With r2SCAN+rVV10, we obtain for Sn3MoAs6 (C2/m, no. 12) a ΔE_f of -0.07 eV per atom.
Calculations on Cr3KCs2H12 (R-3m, no. 166) with DFT (r2SCAN) yield a ΔE_f of -0.17 eV per atom.
With DFT (r2SCAN), we obtain for NiPt2Cd (P4/mmm) a ΔE_f of -0.17 eV per atom.
With r2SCAN+rVV10, we obtain for La4Si11As16 (Pmn21, no. 31) (spin polarization neglected) a ΔE_f of -0.51 eV per atom.
Calculations on Bi3ScAs4 (P3m1, no. 156) with r2SCAN+rVV10 yield a ΔE_f of -0.39 eV per atom.
With r2SCAN+rVV10, we obtain for GeSiN2S (C2, no. 5) a ΔE_f of -0.73 eV per atom.
Calculations on Ti8VCr3Sn4 (P-43m) with DFT (r2SCAN) yield a ΔE_f of -0.28 eV per atom.
With r2SCAN+rVV10, we obtain for PaAs (Fm-3m) a ΔE_f of -1.19 eV per atom.
With DFT (r2SCAN), we obtain for Fe2BaGeSe6 (P-1, no. 2) a ΔE_f of -0.74 eV per atom.
With DFT (r2SCAN), we obtain for ZrSrSi (I4/mmm, no. 139) a ΔE_f of -0.46 eV per atom.
Calculations on AlCaSbO4 (P21/c, no. 14) with DFT (r2SCAN) yield a ΔE_f of -2.59 eV per atom.
With DFT (r2SCAN), we obtain for BeZnSrN2 (Fmmm, no. 69) a ΔE_f of -0.74 eV per atom.
Calculations on CoW2Ti (Fm-3m, no. 225) with DFT (PBEsol) yield a ΔE_f of 0.21 eV per atom.
Calculations on CdMg4S5 (I-4m2, no. 119) with DFT (r2SCAN) yield a ΔE_f of -1.48 eV per atom.
With DFT (r2SCAN), we obtain for Pt2NiScLa2C4 (Pmm2, no. 25) a ΔE_f of -0.53 eV per atom.
Calculations on BeMg2B2C3 (Amm2, no. 38) with r2SCAN+rVV10 yield a ΔE_f of -0.02 eV per atom.
With DFT (r2SCAN), we obtain for Y4O5 (I4cm, no. 108) a ΔE_f of -3.55 eV per atom.
Calculations on boron trifluoride (BF3) (P212121, no. 19) with r2SCAN+rVV10 yield a ΔE_f of -3.02 eV per atom.
Calculations on Ni4YPSe4 (P3, no. 143) with r2SCAN+rVV10 yield a ΔE_f of -0.82 eV per atom.
With r2SCAN+rVV10, we obtain for MoAl2Se4 (P63/mmc, no. 194) a ΔE_f of -0.64 eV per atom.
Calculations on TiGd3O6 (P1, no. 1) with r2SCAN+U yield a ΔE_f of -3.63 eV per atom.
With DFT (r2SCAN), we obtain for HfZr4C4 (C2) (no spin) a ΔE_f of -0.97 eV per atom.
Calculations on Ba2PF (P4/nmm, no. 129) with DFT (r2SCAN) yield a ΔE_f of -2.18 eV per atom.
With r2SCAN+rVV10, we obtain for La3GaP4 (R3m) a ΔE_f of -1.30 eV per atom.